According to MVS, rhombohedral FeNiF₆ (space group R-3, rhombohedral) (remark: doubtful: the cells may be in different spin or electronic states, so their differences needn't come from the stated change) has a net magnetization of 0.75 Bohr magnetons per atom.
At the N12 level, CoPtGa8 (space group Cmmm) (on the lattice of CoPtSn8) shows an average DOS within approximately ±0.2 eV of the Fermi level of 0.628 states/eV per atom.
At the DFT-PBEsol level, tetragonal MgHfPtZn (space group P4₂/mmc, tetragonal) shows a V/N of 16.8 Å^3/atom.
At the DFT-PBEsol level, monoclinic Ir₃Rh₃Pt₂Al₈ (space group C2/m, monoclinic) shows an average DOS within approximately ±0.4 eV of the Fermi level of 0.269 states/eV per atom and a total energy with respect to the Fmm2 configuration with 57% unlike-atom pairs of -4.527 meV/atom.
At the DFT-r2SCAN level, tetragonal BaAuCdGe₂ (space group I-4m2, tetragonal) shows a unit-cell parameter a of 4.620 Å, a cell parameter along the c axis of 11.09 Å, a D_calc of 8.309 g/cm3 and an average distance from each atom to its closest neighbor of 2.826 Å.
At the DFT-HSE06 level, rhombohedral Na₂AgTlF₆ (space group R3, rhombohedral) (biaxial ε∥ = -3%, (11-20) plane) shows an effective mass of electrons of 0.60 m0.
At the DFT-r2SCAN level, monoclinic In₃AlP₃As (space group Cm, monoclinic) (+2.4% (010) biaxial strain, out-of-plane dimension fixed) shows an average distance from each atom to its closest neighbor of 2.494 Å, a smallest first-neighbour distance of aluminum of 2.415 Å and a longest Al bond length in the first coordination shell of 2.510 Å.
According to TPSSh, LaAuSeSO8 (space group P3m1) has a calculated Eg (direct) of 2.647 eV.